DFT results

1. PdSnF$_{6}$ (space group R$\bar{3}$): HSE06 calculated bandgap 4.2 eV
2. ZnSnAsP (space group I212121): HSE06 calculated bandgap 1.2 eV